Crystal	Case	Theory	Remark	EB(Zn 2p) − ⟨EB(Zn 2p, defect-free film)⟩ [eV]
amorphous InGaZnO₄ (a-InGaZnO₄)	Zn atom (neighbours O at 1.92, 1.96 and 2.01 Å; H at 1.74 Å; nearest metal In at 3.09 Å; 1.74 Å from the defect) at an O vacancy holding one H (charge +1; as H on metal; the missing O was bonded to 3 In and 1 Zn; nearest metals Zn at 1.9 Å, In at 2.0 Å, In at 2.4 Å, In at 2.4 Å and Ga at 3.5 Å)	HSE06 ΔSCF on r²SCAN geometries	not checked against measurements; a learned potential made the glass; without the cell's charged background, about 0.2 eV higher per unit of positive charge	1.17